DFT results

r²SCAN run on Mg at the Σ7 (321)[-111] symmetric tilt grain boundary in fcc Cu, one solute atom per 0.96 nm² (remark: only its sign was checked against measurements) finished: Rice-Wang change in the work of separation per solute atom (negative if embrittling) (solute at its most stable site on either fracture surface) = -0.22 eV, change in the work of separation per area (solute at its most stable site on either fracture surface) = -0.04 J/m²
r²SCAN run on As substituting for Si at the (110) twin boundary in MnP-type NiSi, one solute atom per 0.68 nm² (remark: not checked against measurements; the fracture surfaces are metastable) finished: Rice-Wang change in the work of separation per solute atom (negative if embrittling) (solute at its most stable site on either fracture surface) = -1.24 eV, change in the work of separation per area (solute at its most stable site on either fracture surface) = -0.29 J/m², free-surface segregation energy from a substitutional site in bulk NiSi (negative if bound) (solute at its most stable site on either fracture surface) = -1.40 eV
RPBE run on interstitial N at the metastable form of the coincidence interface of tetragonal MoSi2(110) with O-terminated α-quartz SiO2(0001), one solute atom per 1.59 nm², matched at 9:7 surface cells, rotated by 19°, SiO2 strained by 4.4% and 4% (remark: the same calculation in r2SCAN missed its lab check; an idealized interface, with no sites tried inside the SiO2; the partner has distorted; the clean interface may be only metastable; the conductor would break within itself first; the fracture surfaces are metastable; the bare oxygen-rich face may have a lower form) finished: Rice-Wang change in the work of separation per solute atom (negative if embrittling) (solute on the MoSi2 fracture surface) = 0.32 eV
rev-vdW-DF2 run on interstitial C at the coincidence interface of C54 TiSi2(001) with two sheets of graphene, one solute atom per 0.59 nm², matched at 1:4 surface cells, rotated by 0.1°, graphene strained by -2.8% and -3.4%, with a the shortest axis and c the longest (remark: the same calculation in r2SCAN missed its lab check; an idealized interface, with no sites tried inside the graphene) finished: Rice-Wang change in the work of separation per solute atom (negative if embrittling) (solute on the graphene fracture surface) = 5.79 eV
RPBE run on Co-doped Σ5 (001) twist grain boundary in fcc Rh, one solute atom per 0.72 nm² (remark: only its sign in r2SCAN was checked against measurements) finished: Rice-Wang change in the work of separation per solute atom (negative if embrittling) (solute at its most stable site on either fracture surface) = 0.09 eV
GGA-PBEsol run on S substituting for Al at the coincidence interface of Al3Sc(111) with Si-terminated 3C-SiC(111), one solute atom per 1.16 nm², matched at 4:13 surface cells, rotated by 13.9°, SiC strained by 4.1% and 4.1% (remark: the same calculation in r2SCAN missed its lab check; an idealized interface, with no sites tried inside the SiC; the conductor would break within itself first) finished: Rice-Wang change in the work of separation per solute atom (negative if embrittling) (solute on the Al3Sc fracture surface) = -0.19 eV
RPBE run on Mn at the Mo(110)/β-Si₃N₄(0001) coincidence interface, one solute atom per 1.05 nm², matched at 15:2 surface cells, rotated by 19.5°, Si3N4 strained by 3.6% and 1.5% (remark: the same calculation in r2SCAN missed its lab check; an idealized interface, with no sites tried inside the Si3N4; the fracture surfaces are metastable; includes a transfer of charge that parted faces wouldn't have) finished: Rice-Wang change in the work of separation per solute atom (negative if embrittling) (solute on the Si3N4 fracture surface) = -0.34 eV
RPBE run on Al at the Mo(110)/TiN(111) coincidence interface with Ti-terminated TiN, one solute atom per 0.98 nm², matched at 14:13 surface cells, rotated by 0.8°, TiN strained by 0.2% and -2.7% (remark: the same calculation in r2SCAN missed its lab check; an idealized interface, with no sites tried inside the TiN) finished: Rice-Wang change in the work of separation per solute atom (negative if embrittling) (solute on the Mo fracture surface) = -0.59 eV